Computed values

a Si dangling bond (backed by three C) with N in place of the Si near the interface of nitrided SiO2 on the polar faces of 4H-SiC (0.7 Å into the 4H-SiC from interface 1, the Si face, (0001), of 4H-SiC against nitrided SiO2) was studied in hybrid DFT (HSE06) (remark: one site in one model; this method missed its lab check), where its isotropic part of the 14N hyperfine tensor at the atom with the largest spin, charge state +1 equals 46.5 MHz.
Within hybrid DFT (HSE06), an O vacancy–N complex near the amorphous Al2O3/bixbyite In2O3(001) interface (2.4 Å away from interface 1, within the bixbyite In2O3) (remark: one site in one model; the defect moves or rebonds away from this site; this method missed its lab check) is found to have an isotropic part of the 14N hyperfine tensor at the atom with the largest spin, charge state +4 of 37.0 MHz.
Within hybrid DFT (HSE06), an Al vacancy near the interface of pseudomorphic Al0.5Ga0.5N on GaN(0001) (1.0 Å into the Al0.5Ga0.5N from interface 2, the N face, (000-1), of GaN against Al0.5Ga0.5N, at a site bonded to 4 N) (remark: one site in one model; the defect moves or rebonds away from this site; this method missed its lab check) is found to have an isotropic part of the 14N hyperfine tensor at the atom with the largest spin, charge state +2 of 53.3 MHz.
Within hybrid DFT (HSE06), N on O's site with added F near the interface of amorphous SiO2 on amorphous InGaZnO4 (3.0 Å into the amorphous InGaZnO4 from interface 1) (remark: one site in one model; its depth differs with its charge; this method missed its lab check) is found to have an isotropic part of the 14N hyperfine tensor at the atom with the largest spin, charge state +3 of 15.7 MHz.
Within hybrid DFT (HSE06), the V_GaH_2 complex near the Al2O3/GaN(0001) interface (3.4 Å deep in GaN, interface 1, Ga-face (0001) GaN/Al2O3) (remark: one site in one model; this method missed its lab check) is found to have an isotropic part of the 14N hyperfine tensor at the atom with the largest spin, charge state +2 of 27.0 MHz.